Calculated properties

| Formula | Symmetry | Functional | Orientationally averaged linear TEC α at T = 300 K (GGA-PBEsol) [×10⁻⁶ K⁻¹] | Average linear thermal expansion coefficient from 300 to 1000 K calculated with PBEsol [×10⁻⁶ K⁻¹] | Average Grüneisen parameter at 300 K (PBEsol) | (∂P/∂T)_V at 300 K from PBEsol [MPa/K] | experiment |
|---|---|---|---|---|---|---|---|
| α-LiAlO2 | R-3m | PBEsol, quasi-harmonic to first order | 13.1 | 16.1 | 1.49 | 5.28 | LiAlO2 (phase not stated): linear thermal expansion coefficient 12.42 10⁻⁶/K (298 to 1273 K) |